First-principles data

* Br₃CdCl₃KSb (space group P1): WC calculated band gap 3.07 eV
* zinc blende AlN: r2SCAN+rVV10 calculated band gap 3.89 eV; vs experiment: band gap = 5.34 eV (zinc blende, indirect)